DFT (LDA) run on Zn2SSe [Pmc2_1, orthorhombic], (010) surface plane, film thickness 6.8 Å finished: ionization potential = 5.94 eV
PBEsol+D3(BJ) run on Ag2GeS3 [Cmc2_1, orthorhombic], (100) surface plane, film thickness 11.7 Å finished: ionization potential = 5.63 eV
DFT-PBEsol run on Cd3Zn2S5 [Cm], (010) surface, 4.0 Å film finished: ionization potential = 5.97 eV
DFT-PBE run on GaAlO3 [R-3], (0001) surface, 17.9 Å film finished: ionization potential = 6.52 eV
DFT-HSE06 run on Ge5Si [P3m1, trigonal], (11-20) surface plane, slab thickness 8.1 Å, H-passivated finished: ionization potential = 4.94 eV
RPBE+D3 run on SiS2 [P4_2/nmc, tetragonal], nanosheet, number of layers: 1 finished: ionization potential = 5.54 eV
DFT (LDA) run on SnBaS2, (010)-oriented film, approximately 12 Å thick, with Pb on the outermost Ba sites finished: ionization potential = 5.19 eV
DFT (LDA) run on 3R-MoSe2, nanosheet, number of layers: 1 finished: ionization potential = 5.62 eV